First-principles data

When the reaction O-H* + WCl5 → O-WCl4* + HCl at a full inhibitor layer of acetylacetone (enol) (bound by Hacac + OH* → C5H7O2* + H2O; 3.6 per nm²), less one molecule per cell, on amorphous Al2O3 with 7.2 OH/nm² (simulation cell cross-section 1.11 nm²) is calculated with rev-vdW-DF2//r²SCAN+rVV10 (remark: not checked against measurements; one patch of a glass that a learned potential made; the slab has a lower form; the top may be a constrained point on the way into the layer), the energy of the transition state with respect to the separated reactants is -0.38 eV and the ΔE_TS = E_TS(with inhibitor) − E_TS(without inhibitor), best site on each surface is 0.83 eV.